Computed values

* CsCl-type InLa [Pm-3m], spin-orbit: if heavy: r2SCAN with the coupling to phonons linear specific heat coefficient γ_el (r2SCAN, incl. any SOC correction) 2.45 mJ/(mol K²)
* GaIn3Sr2As4(10-10) surface [P3m1]: r²SCAN (remark: may be polar) surface energy per unit area 0.65 J m-2
* V2Nb2TiO6(001) surface [Cmcm]: r2SCAN+U surface energy per unit area 1.80 J m-2
* Sn2Cu2Si3P6 [I-42m]: r²SCAN shear elastic modulus 36 GPa, modulus of elasticity 79 GPa
* YSc4O [Cmcm], (150) surface: r2SCAN+rVV10 workfunction 3.74 eV
* CrWO4 [P-1]: r²SCAN (remark: without scattering by spins) κ_lat along the a axis at room temperature from the phonon Boltzmann equation in r2SCAN 21.61 W/(m K), b-axis κ_l at room temperature obtained by solving the BTE with the r²SCAN functional 24.71 W/(m K), c-axis lattice thermal conductivity at room temperature from the Boltzmann transport equation with r2SCAN 24.97 W/(m K), average LTC at room temperature excluding isotope scattering, from r2SCAN Boltzmann transport calculations 24.03 W/(m K), LTC in the direction of easiest heat flow at room temperature from the phonon Boltzmann equation at the r2SCAN level 26.03 W/(m K)
* β-FeP4(131) surface [C2/c], spin-restricted: r²SCAN workfunction 5.25 eV
* CrAc2O6 [C2/c]: r2SCAN+U average volume per atom 15.5 Å3/atom
* Y3GeS2 [Immm]: r²SCAN incompressibility 85 GPa
* Zr2BAs(0001) surface [P63/mmc]: r²SCAN surface energy per unit area 2.44 J m-2
* Rb2Mo3O9(TeO3) [P31c]: G0W0 with spin-orbit coupling theoretical bandgap energy 4.55 eV
* CaV2O6 [P-3]: r²SCAN E_form -2.72 eV per atom [lab value: CaV2O6 (C2/m): formation enthalpy -2335.5 kJ/mol, or -2.6895 eV/atom (298 K)]